First-principles data

Within r2SCAN+U, Ge3Ni2O8 (space group P21/c) is found to have a modulus of elasticity in shear of 63 GPa and a modulus of elasticity of 162 GPa.